Simulation summary

compound  symmetry  system  method  result
(100)-oriented Ta2ZrC surface  Cmmm, No. 65  9.6 Å thick film  r2SCAN meta-GGA  avg. NN distance r_NN 2.197 Å; film thickness (nucleus to nucleus) 7.533 Å; shortest interatomic distance 2.124 Å
HfZrSbAs  P-6m2  (11-20) surface, 9.7 Å film  r2SCAN meta-GGA  avg. NN distance r_NN 2.659 Å; film thickness (nucleus to nucleus) 8.393 Å; shortest interatomic distance 2.542 Å
ReW2S4Se2  Cm, No. 8  2D sheet, 1-layer slab  r2SCAN+D3(BJ)  avg. NN distance r_NN 2.414 Å; height difference Δz between the highest and lowest atoms 3.264 Å; lattice parameter along the a axis 3.269 Å; b lattice parameter 16.69 Å
(110)-oriented Au5Y4La surface  P4/mmm, No. 123  7.5 Å thick film  r2SCAN meta-GGA  avg. NN distance r_NN 3.013 Å; film thickness (nucleus to nucleus) 5.378 Å; shortest interatomic distance 2.933 Å
(110)-oriented Hg2SSe surface  I-42d, No. 122  6.4 Å thick film  r2SCAN meta-GGA  avg. NN distance r_NN 2.533 Å; film thickness (nucleus to nucleus) 4.766 Å; shortest interatomic distance 2.480 Å
(110)-oriented Co2VNb surface  P4/mmm, No. 123  3.9 Å thick film  DFT (PBEsol)  avg. NN distance r_NN 2.321 Å; film thickness (nucleus to nucleus) 2.123 Å; shortest interatomic distance 2.244 Å
EuMg2  -  slab model of the (10-10) surface, thickness ~11 Å, Sr replacing the outermost Eu atoms  DFT (PBEsol)  avg. NN distance r_NN 3.224 Å; height difference Δz between the highest and lowest atoms 9.200 Å; minimum distance d_min from a substitution site to any atom in the rest of the slab 3.563 Å
(100)-oriented Ru2LaGeP surface  I4mm, No. 107  6.2 Å thick film  r2SCAN meta-GGA  avg. NN distance r_NN 2.473 Å; film thickness (nucleus to nucleus) 4.354 Å; shortest interatomic distance 2.240 Å
(110)-oriented MoWTa2 surface  P4/mmm, No. 123  9.1 Å thick film  r2SCAN meta-GGA  avg. NN distance r_NN 2.741 Å; film thickness (nucleus to nucleus) 6.815 Å; shortest interatomic distance 2.730 Å
NbTe3  Cmcm, No. 63  2D sheet, 1-layer slab  r2SCAN+D3(BJ)  avg. NN distance r_NN 2.838 Å; height difference Δz between the highest and lowest atoms 4.464 Å; lattice parameter along the a axis 3.661 Å; b lattice parameter 8.626 Å
(110)-oriented Zr6C5 surface  C2/m, No. 12  4.7 Å thick film  r2SCAN meta-GGA  avg. NN distance r_NN 2.162 Å; film thickness (nucleus to nucleus) 3.694 Å; shortest interatomic distance 2.112 Å
(100)-oriented PtK2As2 surface  Cmcm, No. 63  12.6 Å thick film  r2SCAN meta-GGA  avg. NN distance r_NN 2.775 Å; film thickness (nucleus to nucleus) 11.51 Å; shortest interatomic distance 2.441 Å